Compound; System; Functional; Remark; Segregation energy relative to the film centre, negative if favourable [eV per Sr]
free-standing (101) slab of tetragonal (P42/nmc) Hf0.5Zr0.5O2 with 6 cation layers; indexed on a 3.6 × 3.6 × 5.2 Å cell, Hf and Zr in alternate planes, with 2 H2O taken up on each face, doped with 1 Sr for Hf and 1 O vacancy per 45 Å² cell, dopants in the second cation layer at the face with the higher vacuum level before doping; r2SCAN+rVV10; "this method missed its lab check; includes a lasting rearrangement of the host"; -0.520